DFT results

With ωB97M-V//ωB97X-D3(BJ), we obtain for the gas-phase dissociation Ru(CO)4(NMe3)⁺ → Ru(CO)4⁺ + NMe3 (remark: not checked against measurements; far from the other functionals) a ΔE_diss(0 K) of 1.66 eV.
With ωB97X-D3(BJ), we obtain for gaseous HfCl3(NH2)⁺ (doublet, cation of: amidotrichlorohafnium) a Hf Hirshfeld charge of 0.82 e, a net charge on each Cl atom from Hirshfeld population analysis of -0.07 e, a net Hirshfeld charge on the amido (NH2) group of 0.41 e, a Hirshfeld ρs(Hf) of 0.03, a Hirshfeld spin population per Cl atom of 0.03 and a Hirshfeld Nα − Nβ for the amido ligand of 0.93.
With r2SCAN+rVV10, we obtain for an isolated Co adatom on one Ir layer pseudomorphic with Ru(0001) (remark: the added element's arrangement is assumed) a shortest distance to an Ir atom at the most stable adsorption site of 2.45 Å, a Δz from the clean surface's topmost atom, at the most stable binding site of 1.88 Å, a Bader charge q in the most favorable site of 0.47 e, an abs(ms) of the adatom from Hirshfeld partitioning, lowest-energy adsorption site of 2.23 Bohr magnetons and an energy cost of moving from the fcc to the hcp hollow of -0.042 eV.
With ωB97X-D3(BJ), we obtain for the reactant complex of the gas-phase reaction Al(CH3CH(CH3)O)(CH3)2 + HOSiH2OSiH2OH → Al(OSiH2OSiH2OH)(CH3)2 + CH3CH(CH3)OH (singlet; path: proton relay through the neighboring OH; second reactant: a molecular model of a pair of neighbouring silanols; surface modeled: silica) an Al-O bond length (bond that breaks during the reaction) of 1.76 Å, a Mayer bond order of the reaction's scissile Al–O bond of 0.86, a H-O distance (shorter bond that the reaction breaks) of 0.97 Å, a H-O Mayer bond order (shorter bond that the reaction breaks) of 0.90, a H-O distance (longer bond that the reaction breaks) of 0.99 Å and a H-O Mayer bond order (longer bond that the reaction breaks) of 0.85.
With r2SCAN molecular dynamics, we obtain for one impact of a neutral 5 eV Cl atom on clean Mo(110) (perpendicular incidence, nominal impact point 0.1 Å from the topmost Mo, incidence axis 0.10 Å from Mo in the top layer and 1.47 Å from Mo 2.1 Å below that layer, Ts = 0 K, evaluated at the projectile's force maximum) (remark: one trajectory, not a mean) a force on the incident particle of 33.3 eV/Å, an instantaneous distance of the projectile from the nearest molybdenum atom of 1.68 Å, a depth z of the projectile (z = 0 at the topmost host atom, z > 0 below) of -1.68 Å and a projectile's kinetic energy of 0.72 eV.
Calculations on Te-doped 3C-SiC (F-43m, 7.6×10²⁰ cm⁻³, 1.56% of Si sites substituted) (periodically repeated neutral dopants, lattice constants fixed at the undoped r2SCAN values, no SOC) with HSE06 on r2SCAN geometries (remark: this method missed its lab check) yield a theoretical doping-induced band gap change between the host-like band edges of -0.119 eV.
Calculations on a C atom (in C2H7AlN; bonded to 2 H, C and Al) of the adsorbed product of the step N-AlEt2* + NH3 → N-AlEt(NH2)* + C2H6 (earlier: AlEt3 monomer binds at N-H and loses Et as C2H6) on AlN(10-10) with one NH2 adsorbed at each top-layer Al site and one H at each top-layer N site (θ = 1.08 nm⁻²) with PBEsol ΔSCF on r2SCAN+rVV10 geometries (remark: its lab check passed, but had no case like this; the product may have lower forms) yield a C 1s core-electron binding energy (CEBE) from the adsorbate-free substrate's vacuum level on a scale anchored to one measured line of 287.92 eV.
Calculations on complex formation in aqueous solution according to [Cu(NH2OH)(H2O)3]⁺ + NH2OH ⇄ [Cu(NH2OH)2(H2O)]⁺ + 2 H2O (ligand, in any protonation state: hydroxylamine) with r2SCAN-D4/SMD//B3LYP-D4 with no outer waters (remark: the same calculation in ωB97M-V/SMD missed its lab check; the method's mean absolute error on like measurements is 8.8 log units) yield a log10 of the stability constant at 25 °C of 5.5.
Calculations on the gas-phase dissociative ionization e⁻ + Ru(CO)4(thf) → Ru(CO)3(thf) + CO⁺ + 2 e⁻ (thf: tetrahydrofuran) with B2GP-PLYP-D3(BJ)//ωB97X-D3(BJ) (remark: not checked against measurements) yield a thermodynamic threshold energy at 0 K of 15.10 eV.
With PBEsol on HSE06 geometries, we obtain for interstitial Au in monoclinic HfO2 [P21/c] (charge +2, spin 1/2, about Ci symmetry, nucleus: Hf with 7 O at 2.02 to 2.26 Å and 1 Au at 2.61 Å, 2.61 Å from the atom with the most spin, mean of 2 alike) (remark: this charge is never the stable one) a site spin magnetisation (Voronoi-cell integration) of -0.005 electrons.
Calculations on an ordered monolayer of the carboxylic acid C7H5F9O2 (R-COOH → RCOO* + H*, R = 1H,1H,2H,2H-perfluorohexyl, H* on a surface anion) on adsorbate-free Cu2O(111) (areal density 1.61 nm⁻², 1-molecule supercell) with rev-vdW-DF2 (remark: this kind of calculation missed its lab check; such changes were mostly too negative; a non-stoichiometric surface may be more stable; includes a rearrangement of the surface) yield a surface-dipole contribution to the work function change on coating (vacuum-level step, no band bending) of -0.57 eV.
With r2SCAN, we obtain for wurtzite-structure GaN with 16.7% of its cation sites occupied by Lu ((0001) growth plane, -1% biaxial strain, disorder represented by a single quasi-random Ga40Lu8N48 supercell) (remark: not checked against measurements) a static k value perpendicular to the c-axis at fixed strain of 9.90 and an ε33^S (static) of 11.45.
Calculations on an isolated Ag adatom on free-standing graphene containing a Stone-Wales defect (adsorption site, 72-atom periodic sheet) with r2SCAN+rVV10 (remark: the atom heals the defect) yield a work function on the side with the atom of 4.27 eV.
Calculations on Mo at an interstitial site in gallium nitride (GaN) (total magnetization (μB): 2 for q = +2, 1 for q = +1) with r2SCAN (remark: this method missed its lab check) yield a (+2/+1) CTL above the VBM of 1.91 eV and a (+2/+1) CTL below the CBM of 0.46 eV.
With ωB97M-V/SMD//B3LYP-D4 with no outer waters, we obtain for the aqueous conversion of [Fe(C2H3N3)(H2O)5]²⁺ (octahedral, quintet, ligand bound by 1 ring N, protonated at ring N) to [Fe(C2H3N3)(H2O)4]²⁺ (trigonal bipyramidal, quintet, ligand bound by 1 ring N, protonated at ring N) (balanced by liquid water; ligand, in any protonation state: 1,2,4-triazole) (remark: not checked against measurements) a standard ΔG at 25 °C of 24.4 kJ/mol.
With scalar-relativistic CCSD(T), we obtain for a free pair of neutral niobium and barium atoms (state: lowest found, energy reference: free atoms) (remark: not checked against measurements) an interaction energy at a separation of 0.35 Å of 8666.1 eV, an interaction energy at a separation of 0.4 Å of 5966.8 eV, an interaction energy at a separation of 0.45 Å of 4298.8 eV, an interaction energy at a separation of 0.5 Å of 3194.4 eV, an interaction energy at a separation of 0.6 Å of 1831.1 eV and an interaction energy at a separation of 0.7 Å of 1063.8 eV.